DFT results

| Compound | Symmetry | Case | Theory | Remark | Result |
|---|---|---|---|---|---|
| hexagonal TiCrC (10-10) surface | P-62m | top layer Ti, then C | r²SCAN | - | m_loc of the uppermost Cr sites 2.55 μ_B |
| CrTe3 | P21/c | - | HSE06 | - | computed monolayer band gap 1.24 eV |
| hexagonal YZn3N3 | P6_3/mmc | magnesium atom occupying an yttrium lattice site, chemical potential limit: equilibrium with host decomposition phases | r2SCAN with HSE06 band edges | - | formation energy in the 0 charge state with the Fermi level at the valence band maximum 1.21 eV; formation energy in the -1 charge state with the Fermi level at the valence band maximum 1.24 eV |
| gallium nitride | - | germanium atom occupying a gallium lattice site complexed with a tin atom occupying a gallium lattice site | HSE06 | shallow levels aren't counted | charge state stable across the entire band gap 2 e |
| orthorhombic ZWP | Pbcn | cobalt atom occupying a zirconium lattice site | r2SCAN with HSE06 band edges | further charges may be stable | (0/+) CTL above the VBM 0.67 eV; (0/+) CTL below the CBM 4.61 eV; (−/0) CTL above the VBM 1.70 eV; (−/0) CTL below the CBM 3.57 eV; (2−/−) CTL above the VBM 3.35 eV; (2−/−) CTL below the CBM 1.93 eV |
| orthorhombic Zn2TaN3 | Cmc2_1 | carbon atom occupying a nitrogen lattice site, 4a site (0, 0.35, 0.86), in equilibrium with the host's decomposition products | r2SCAN with HSE06 band edges | - | formation energy in the -1 charge state with the Fermi level at the valence band maximum 4.18 eV |
| monoclinic BaBi2B4O10 (10-2) surface | P2_1/c | top layer O, then B, from the bulk band edges | HSE06 | - | EA 1.57 eV |
| hexagonal Sr3GaN3 | P6_3/m | self-trapped hole polaron | r²SCAN | - | EST 0.01 eV |
| monoclinic RbZn(HSeO3)2Cl | P2/c | oxygen vacancy, 4g site at (0.03, 0.22, 0.93) | r2SCAN with HSE06 band edges | further charges may be stable | number of unpaired electrons (q = +2) 0.00; number of unpaired electrons (q = +1) 1; number of unpaired electrons (q = 0) 0.00 |
| cubic Zn4SeS3 (110) surface | P-43m | top layer Zn2S2, then Zn2SeS and, on the other side, top layer Zn2SeS, then Zn2S2 | r²SCAN | - | avg. surface energy γs 0.50 J/m²; average isotropic surface stress (positive = tensile) 0.2 N/m |
| CaCuN | P42/mmc | interstitial N | r2SCAN with HSE06 band edges | further charges may be stable | zero-phonon transition energy for hole capture by the q = -1 defect 0.69 eV; E_rel (h⁺ capture at q = -1) 0.13 eV; luminescence peak if a centre of charge -1 captures a hole radiatively 0.56 eV; emission FWHM at 300 K for hole capture in charge state -1 0.19 eV |
| sinoite (disilicon dinitride oxide) | - | boron atom occupying a nitrogen lattice site | HSE06 | further charges may be stable | (2+/4+) CTL above the VBM 0.46 eV; (2+/4+) CTL below the CBM 6.13 eV; (0/2+) CTL above the VBM 0.66 eV; (0/2+) CTL below the CBM 5.92 eV; (−/0) CTL above the VBM 3.18 eV; (−/0) CTL below the CBM 3.40 eV |
| monoclinic CsGaSe3 | P2_1/c | fluorine atom occupying a selenium lattice site, Wyckoff site 4e at 0.5, 0.67, 0.69, growth conditions giving the lowest defect formation energy | r2SCAN+rVV10 with HSE06 band edges | further charges may be stable | defect formation energy at mid-gap 1.29 eV |
| 2H-tungsten diselenide | - | oxygen atom occupying a selenium lattice site complexed with the hydrogen interstitial | HSE06 | - | (0/+) CTL above the VBM 1.31 eV; (0/+) CTL below the CBM 0.13 eV; (−/0) CTL above the VBM 1.42 eV; (−/0) CTL below the CBM 0.03 eV |
| hexagonal Pt3In2 (10-10) surface | P6_3/mmc | top layer a half layer of In, then 4 Pt | r²SCAN | - | isotropic surface stress f (tensile positive) 0.5 N/m |
| orthorhombic CaAl2Se2S2 (113) surface | Cccm | top layer CaAl2, then S, from the bulk band edges | HSE06 | - | VBM depth below vacuum 6.60 eV |
| tetragonal CaFe2Si2 (101) surface | I4/mmm | top layer a half layer of Ca, then Fe | r²SCAN | - | E_surf 1.66 J/m² |
| trigonal Li2Pt(IO3)6 | P3 | lithium vacancy, 1b site at (1/3, 2/3, 0.45), chemical potentials set by the host's decomposition phases | r2SCAN with HSE06 band edges | further charges may be stable | formation energy in the +1 charge state with the Fermi level at the valence band maximum 1.78 eV; formation energy in the 0 charge state with the Fermi level at the valence band maximum 1.68 eV; formation energy in the -1 charge state with the Fermi level at the valence band maximum 2.33 eV |
| tetragonal La2Pd2O5 | P4_2/m | self-trapped hole polaron | r²SCAN | - | EST 0.23 eV; trap level above the valence band edge 0.62 eV; lattice deformation energy 0.39 eV |
| α-aluminum oxide | R-3c | titanium atom occupying an aluminum lattice site complexed with a zirconium atom occupying an aluminum lattice site | HSE06 | - | (2−/−) CTL above the VBM 7.76 eV; (2−/−) CTL below the CBM 0.35 eV |
| orthorhombic copper monosulfide (001) surface | - | top layer CuS, then Cu and, on the other side, top layer Cu, then S | r²SCAN | - | avg. surface energy γs 0.46 J/m²; average isotropic surface stress (positive = tensile) -0.3 N/m |
| low quartz (silica) | - | carbon atom occupying an oxygen lattice site complexed with a nitrogen atom occupying an oxygen lattice site | HSE06 | - | association energy ((C_O–N_O)⁺ from C_O⁺ + N_O⁰, positive if bound) 4.44 eV; association energy ((C_O–N_O)⁰ from C_O⁰ + N_O⁰, positive if bound) 2.66 eV |
| monoclinic HZO | Pc | gallium atom occupying a hafnium lattice site complexed with a tungsten atom occupying a hafnium lattice site, ordered alloy structure | HSE06 | a level of Ga_Hf–W_Hf may be missing | (2−/−) CTL above the VBM 4.78 eV; (2−/−) CTL below the CBM 0.81 eV |
| In2MoO6 | P42/mnm | interstitial In | r2SCAN with HSE06 band edges | further charges may be stable | number of unpaired electrons (q = +3) 0.00; number of unpaired electrons (q = +2) 1 |
| triclinic Pd(O2)F2 | P-1 | - | HSE06 | - | computed monolayer band gap 2.38 eV |
| monoclinic Bi10O12(SeO4)3 | C2 | nitrogen atom occupying an oxygen lattice site, 4c position, (x, y, z) = (0.17, 0.74, 0.97), μi fixed by equilibrium with the crystal's decomposition products | r2SCAN with HSE06 band edges | - | defect formation energy at mid-gap 3.99 eV |
| CaNbO3 | R3c | (10-11) surface, ending in half a plane of O over Nb, O and Ca | r²SCAN | - | electron work function 3.61 eV |
| orthorhombic PdAu4In2 (010) surface | Cmmm | top layer a half layer of PdIn2, then 4 Au | r²SCAN | - | electron work function 4.39 eV |
| BaSb2Se4 | P21/c | F on Se's site, site 4e at 0.23 0.16 0.57 | r2SCAN+rVV10 with HSE06 band edges | - | zero-phonon line for electron capture in charge state 0 1.00 eV; reorganization energy for electron capture by the q = 0 defect 0.58 eV; average phonon energy for electron capture in charge state 0 11 meV; lower limit on the Huang–Rhys factor for electron capture by a center of charge 0 51.0; classical CC-diagram barrier to nonradiative electron trapping by a defect of charge 0 0.07 eV; PL peak position for radiative electron capture by the 0 charge state 0.41 eV |
| orthorhombic MgZnSe2 | Pmn2_1 | nitrogen atom occupying a selenium lattice site, 2a position with (x, y, z) = (0, 0.87, 0.24) | r2SCAN+rVV10 with HSE06 band edges | further charges may be stable | number of unpaired electrons (q = 0) 1; number of unpaired electrons (q = -1) 0.00 |
| MgO | Fm-3m | Sb migration by the interstitial mechanism, rock-salt, charge -1 | r²SCAN | - | 3D migration barrier 0.80 eV |
| monoclinic Ag2Ni2AsO6 | C2/m | - | r²SCAN | - | m(Ni) 1.34 μ_B |